First-principles data

Zr₂AuAs₄ [P4̄m2] (fixed Zr₂CuAs₄ cell) was studied in HSE, where its lowest optical phonon at the zone centre (negative if imaginary) equals 61.53 cm⁻¹.
Within GGA-PBEsol, LaInO₃ [P6₃/mmc] (ε_[112̄0] = -2%, uniaxial) is found to have a lowest optical phonon at the zone centre (negative if imaginary) of 67.03 cm⁻¹, a mean electronic relative permittivity of 4.605 and a long-wavelength refractive index (mean over directions) of 2.146.